Computed values

CuAl₆ [C2/m]
functional: SCAN+rVV10
density of states within about 0.2 eV of the Fermi level: 0.329 states/eV per atom

PdAg [Fd-3m]
functional: DFT-PBEsol
density of states within about 0.2 eV of the Fermi level: 0.563 states/eV per atom

Fe₃Pt₂Ni [C2/m]
functional: DFT-PBEsol
shortest distance from Ni to its first shell of neighbours: 2.543 Å
longest distance from Ni to its first shell of neighbours: 2.641 Å

Hf₄FeZn₃ [P4/mmm], non-spin-polarized
functional: HSE12s
density of states within about 0.4 eV of the Fermi level: 0.281 states/eV per atom
energy relative to the ferromagnetic start: 1031 meV per Fe atom

HgMgTe₂ [R3m]
functional: LAK
volume: 36 Å³/atom

Ag₂Rh₅ [I4/mmm]
functional: PET-OMat-S (machine-learned potential)
bulk modulus: 171 GPa

Ag2Nb2SeS5 [Cm]
functional: WC
density of states within about 0.2 eV of the Fermi level: 0.064 states/eV per atom

C₉H₄ClN₃S₂ [P2₁/c]
functional: optB86b-vdW
computed smallest direct gap: 1.782 eV

BaSrZr₂O₆ [Pmm2], constrained to the BaSrTi₂O₆ lattice
functional: DFT-PBEsol
remark: without LO-TO splitting
highest zone-center phonon frequency: 959 cm-1

HfTiAu₂ [C2/m], +2.4% [100] uniaxial strain
functional: DFT-PBEsol
net magnetic moment: 0.3 μB/atom

La₄RhAu₂In [R3̄m], under 1.5 GPa
functional: DFT-PBEsol
density of states within about 0.2 eV of the Fermi level: 0.717 states/eV per atom

Co₂Ni₂CuRu₂ [Pm]
functional: SevenNet-l3i5 (machine-learned potential)
volume: 12 Å³/atom

Fr₂ZnCdAs₂ [P6̄m2], (0001) in-plane biaxial strain of +1.5%
functional: DFT-PBEsol
computed band gap: 0.0 eV

CuSO₄ [I4̄]
functional: DFT-r2SCAN
formation energy: -1.2 eV/atom
measured: CuSO4 (chalcocyanite, Pnma): formation enthalpy = -771.4 kJ/mol (298.15 K)

COS [R3m]
functional: HSE06+D3
computed smallest direct gap: 6.371 eV
hole mass (harmonic mean over directions): 4.116 m_e

Mg₃SSe₂ [P3m1]
functional: PET-OMAD-S+D3(BJ) (machine-learned potential)
formation energy: -1.3 eV/atom